crystal	space group	functional	result
Ca2Zn3InGa4	P-4m2	r2SCAN meta-GGA	shortest Zn–Ga distance 2.44 Å; shortest In–Ga distance 2.69 Å; shortest Ca–Zn distance 3.19 Å
Y6AsP2Te3	C2/m	r²SCAN+rVV10	interband imaginary permittivity ε″ at 0.5 eV 6.3; interband imaginary permittivity ε″ at 0.75 eV 4.3; interband imaginary permittivity ε″ at 1 eV 2.4; interband imaginary permittivity ε″ at 1.25 eV 1.4; interband imaginary permittivity ε″ at 1.5 eV 3.3; interband imaginary permittivity ε″ at 2 eV 5.0
NiPdZn2	P4/mmm	r2SCAN meta-GGA	bulk modulus K 164 GPa
Mg4GaAl	Amm2	r2SCAN meta-GGA	plasma frequency ωp 7.61 eV; square root of the mean-square Fermi velocity 11.0 ×10⁵ m/s; ρλ 9.78 ×10⁻¹⁶ Ω m²; ħω_p,min 7.38 eV; maximum Drude plasma frequency 7.73 eV; ρ0λ along the best axis 9.48 ×10⁻¹⁶ Ω m²
ZrMoSb4	Cm	r2SCAN meta-GGA	interband imaginary permittivity ε″ at 0.5 eV 26; interband imaginary permittivity ε″ at 0.75 eV 20; interband imaginary permittivity ε″ at 1 eV 17; interband imaginary permittivity ε″ at 1.25 eV 20; interband imaginary permittivity ε″ at 1.5 eV 22; interband imaginary permittivity ε″ at 2 eV 23
MgNiIn4	Cmcm	r2SCAN meta-GGA	mean atomic volume 22 A^3/atom
Rb3ScBi2	Ibam	r²SCAN+rVV10	average atomic basin volume of rubidium from Bader analysis 34.8 Å^3; average atomic basin volume of scandium from Bader analysis 15.0 Å^3; average atomic basin volume of bismuth from Bader analysis 70.3 Å^3
In3GaTe4	I-42m	r²SCAN+rVV10	interband imaginary permittivity ε″ at 3 eV 23; interband imaginary permittivity ε″ at 5 eV 8.8
Ca2GaSi	P21/m	r2SCAN meta-GGA	shortest Ga–Si distance 2.52 Å; shortest Ca–Si distance 3.12 Å
C10H18O6	P21/c	r²SCAN+rVV10	theoretical E_gap 5.5 eV
LaTiRh2Al	I-4m2	r2SCAN meta-GGA	dip position in the reflection spectrum 580 nm; reflectance at the dip minimum 49 %
Ti5Pd5Pt2	C2/m	r2SCAN meta-GGA	average atomic basin volume of titanium from Bader analysis 10.8 Å^3; average atomic basin volume of palladium from Bader analysis 18.1 Å^3; average atomic basin volume of platinum from Bader analysis 20.0 Å^3